First-principles data

B3LYP gives TaNb₂VO₁₀ [Cm, No. 8] (at a pressure of 8 GPa) a theoretical VBM–CBM gap of 3.22 eV.

DFT-PBEsol predicts that Lu₂RhCuGe₄ [Amm2, No. 38] (uniaxial [010] strain of -2%) has a theoretical VBM–CBM gap of 0.00 eV.

DFT (r2SCAN) gives ordered SrSe₀.₄S₀.₄Te₀.₂ [Immm, No. 71] a theoretical VBM–CBM gap of 2.42 eV.

DFT-PBEsol gives RbLi2YCl6 [R-3] (on the lattice of RbLi2BiCl6) a theoretical VBM–CBM gap of 5.22 eV.

HISS gives CrB-type ZrSi (+2.25% strain along the [100] axis, no transverse cell relaxation) a theoretical VBM–CBM gap of 0.00 eV. Experimentally, unstrained ZrSi (B27, Pnma) has a band gap of 0 eV (metallic, no gap).

hybrid DFT (HSE06) predicts that TmMn₂Ge₂ [I4/mmm, No. 139] (-1.5% (110) biaxial strain) has a theoretical VBM–CBM gap of 0.00 eV.

DFT-PBEsol gives Heusler MnIr₂Ga a theoretical VBM–CBM gap of 0.00 eV.

PBE0 predicts that SiF₄ [Fdd2, No. 43] has a theoretical VBM–CBM gap of 10.79 eV.

r2SCAN+rVV10 predicts that Pb₆CdTe₇ [I4/mmm, No. 139] has a theoretical VBM–CBM gap of 0.70 eV.

B3PW91 predicts that CaZnCdWO₆ [R3, No. 146] has a theoretical VBM–CBM gap of 4.68 eV.

M05-2X gives CSi₅ [C222, No. 21] (biaxially strained by +4.5% in the (010) plane, cell otherwise fixed) a theoretical VBM–CBM gap of 2.53 eV.

HSE06+D3 predicts that C₇H₆As₂ [P2₁, No. 4] has a theoretical VBM–CBM gap of 2.55 eV.

DFT-PBEsol gives ZnGaSnBi₃ [Imm2, No. 44] a theoretical VBM–CBM gap of 0.00 eV.

GFN1-xTB (tight binding) gives Ge₅Si₄C [Imm2, No. 44] (-1.5% (001) biaxial strain) a theoretical VBM–CBM gap of 0.00 eV.

DFT-PBEsol gives Rb₂K₂MgP₂ [R3̄m, No. 166] (with the lattice vectors of Rb₂K₂CdP₂) a theoretical VBM–CBM gap of 0.47 eV.

GLLB-SC gives B₂PAs [R3m, No. 160] (biaxially strained by +2.4% in the (101̄0) plane, cell otherwise fixed) a theoretical VBM–CBM gap of 1.34 eV.

hybrid DFT (HSE06) predicts that ScCr2Ge2 [I4/mmm] (-0.5% biaxial strain in the (001) plane) has a theoretical VBM–CBM gap of 0.00 eV.

r2SCAN+rVV10 predicts that β-SnSe (biaxially strained by +3% in the (001) plane, cell otherwise fixed) has a theoretical VBM–CBM gap of 0.49 eV. Experiment gives unstrained SnSe (orthorhombic distorted rocksalt) a band gap of 0.9 eV.

DFT (r2SCAN) predicts that In5PAs4 [I4/mmm] has a theoretical VBM–CBM gap of 0.00 eV.

hybrid DFT (HSE06) gives Sn4Si3Ge [P3m1] (-1.5% biaxial strain in the (0001) plane) a theoretical VBM–CBM gap of 0.77 eV.

hybrid DFT (HSE06) predicts that Ca₂CoI₆ [P3̄1m, No. 162] (at a pressure of 1 GPa) (remark: doubtful: the run may have ended in a false, metastable or unconverged electronic or spin state) has a theoretical VBM–CBM gap of 1.45 eV.

hybrid DFT (HSE06) predicts that Bi4Ti3O12 [I4/mmm] (at 5 GPa) has a theoretical VBM–CBM gap of 3.19 eV. When Bi4Ti3O12 (phase not stated) at ambient pressure is measured, the band gap is 3.1 eV.

DFT (r2SCAN) gives ordered Si₁.₅Sn₀.₅C [P3m1, No. 156] (+0.75% (0001) biaxial strain) a theoretical VBM–CBM gap of 0.00 eV.

TPSSh gives ordered MgSn₀.₇₅Ge₀.₂₅P₂ [P1, No. 1] a theoretical VBM–CBM gap of 2.09 eV.

HSE03 gives Ir3Pt4Cu [P4/mmm] (on the lattice of Co3Pt4Cu) a theoretical VBM–CBM gap of 0.00 eV.

DFT-PBEsol predicts that Al₄GaNP₄ [Imm2, No. 44] (uniaxial [001] strain of +2%) has a theoretical VBM–CBM gap of 0.42 eV.

DFT-PBEsol gives Cd₄SnSTe₂Se₂ [C2/m, No. 12] (with the lattice vectors of Pb₄SnSTe₂Se₂) (remark: doubtful: the gap is so narrow that the bands may be crossed or inverted) a theoretical VBM–CBM gap of 0.13 eV.

DFT (LDA) predicts that Mo₃Al₂ [P4/mbm, No. 127] has a theoretical VBM–CBM gap of 0.00 eV.

HISS gives RuCoNi2Si8 [R-3m] a theoretical VBM–CBM gap of 0.00 eV.

hybrid DFT (HSE06) gives Zr2HgAl [P4/mmm] a theoretical VBM–CBM gap of 0.00 eV.

DFT (r2SCAN) gives Sr₃MoO₆ [C2/m, No. 12] (uniaxial [010] strain of -0.75%) a theoretical VBM–CBM gap of 2.57 eV.

hybrid DFT (HSE06) predicts that BeCd₃Te₄ [I4̄2m, No. 121] (applied [100]–[001] shear of +2.25%) has a theoretical VBM–CBM gap of 1.96 eV.